Calculated properties

crystal  symmetry  theory  bulk modulus B_0 [GPa]
ScInO3  R3c  MACE-MPA-0 (machine-learned potential)  162
monoclinic Li2CoTiO4  C2/m, no. 12  rigid-ion Morse (force field)  121
trigonal Ca2PbF6  P-3m1, no. 164  SevenNet-0 (machine-learned potential)  70
monoclinic GaAl2PAs2  Cm, no. 8  PBEsol  76
orthorhombic Y3NbO7  Cmcm, no. 63  MACE-MPA-0 (machine-learned potential)  158
rhombohedral BaPbSSe  R3m, no. 160  SevenNet-0 (machine-learned potential)  40
ZrSiC2  R3m  SevenNet-l3i5 (machine-learned potential)  151
triclinic SnSiGe2O8  P-1, no. 2  SevenNet-0 (machine-learned potential)  213